Computed values

According to r2SCAN+rVV10, the (100) face of yttrium tin telluride Y<sub>2</sub>SnTe<sub>4</sub> [C2/m] (top layer half a plane of Sn, then Te) has a surface energy γ of 0.2 J m⁻².
According to r²SCAN, tetragonal Nb<sub>5</sub>Ge<sub>3</sub> (101) (top layer Nb, then Ge) has a surface energy γ of 1.9 J m⁻².
At the r²SCAN level, the (010) face of sodium tetrahydrogallate (NaGaH<sub>4</sub>) [Cmcm] (top layer 2 H, then NaGa) shows a surface energy γ of 0.1 J m⁻².
At the r²SCAN level, the (20-1) face of cobalt vanadium selenide CoV<sub>2</sub>Se<sub>4</sub> [C2/m] (top layer Se, then VSe) shows a surface energy γ of 0.4 J m⁻².
At the r²SCAN level, cubic Pb<sub>2</sub>MgTeO<sub>6</sub> (100) (top layer half a plane of Pb<sub>2</sub>O<sub>2</sub>, then MgTeO<sub>4</sub>) shows a surface energy γ of 0.9 J m⁻².
According to r²SCAN, the (11-20) face of La-Y-Mg compound La<sub>2</sub>YMg<sub>6</sub> [P6/mmm] (top layer 3 Mg, then La<sub>2</sub>Y) has a surface energy γ of 0.9 J m⁻².
At the r²SCAN level, a TbNi2B2C(112) slab [I4/mmm] (terminated by B over TbNi2C) shows a surface energy γ of 1.7 J m⁻².
According to r²SCAN, the (010) surface of FeAsS [P21/c] (ending in AsS over Fe) has a surface energy γ of 1.3 J m⁻².